Formula & Symmetry & Case & Method & Workfunction [eV] \\
\hline
TiRhAs & P6̄2m, no. 189 & (101̄0) slab, 16.7 Å slab & HSE & 3.87 \\
Co2Ni3As2 & Ibam & (010) surface, 11.0 Å film & GGA-PBEsol & 4.41 \\
Pt₄AuCu & P4/mmm, no. 123 & (110) slab, 5.9 Å slab & vdW-DF3-opt2 & 5.74 \\
Nb₃Ni₂ & I4/mmm, no. 139 & (110) slab, 4.5 Å slab & HSE & 4.39 \\
MoRu₆ & C2/m, no. 12 & (001) slab, 11.9 Å slab & optB88-vdW & 4.57 \\
Fe2Co3Ni2 & R3m & (11-20) surface, 6.2 Å film & r²SCAN & 4.17 \\
ScZrPtPd & - & (110) film, about 9 Å thick & GGA-PBEsol & 3.68 \\
CaAuCuGe2 & I-4m2 & (100) surface, 4.2 Å film & r²SCAN & 3.69 \\
HfTi₂O & - & (100) thin film, approximately 9 Å thick, indexed in the unit cell of the ordered structure & mBEEF & 4.06 \\
Y₅NiSe₄ & I4/m, no. 87 & (001) slab, 11.4 Å slab & GGA-PBEsol & 3.10 \\
LaAu₂Ag₂ & I4/mmm, no. 139 & (100) slab, 4.0 Å slab & GGA-PBEsol & 4.10 \\
NbSiSb & P4/nmm, no. 129 & (100) slab, 9.1 Å slab & r2SCAN+SOC & 4.38 \\
NbV₆Mo₂ & C2/m, no. 12 & (100) slab, 9.1 Å slab & GAM & 3.80 \\
Au₂GeSb & R3̄m, no. 166 & (112̄0) slab, 5.9 Å slab & GGA-PBEsol & 4.74 \\
NbSn & Cmcm, no. 63 & (010) slab, 10.2 Å slab & HSE & 4.59 \\
Mo₂CrRuN₄ & P3m1, no. 156 & (112̄0) slab, 7.0 Å slab & r2SCAN+rVV10 & 4.48 \\